## ordered GaP₀.₅Sb₀.₅ (space group No. 115)
SevenNet-l3i5 (machine-learned potential) results
volume: 24.9 Å³/atom

## FeCoB₂ (space group No. 31), (100) facet, 9.0 Å film
DFT (PBEsol) results
work function: 5.15 eV

## ordered Hf₀.₅Ti₀.₅Si₂ (space group No. 38), (010) facet, 3.6 Å film
optB88-vdW results
density of states within about 0.2 eV of the Fermi level: 0.885 states/eV per atom

## In₂AlNSb₂ (space group No. 119), (100) facet, 6.2 Å film
DFT (PBE) results
computed band gap: 0.00 eV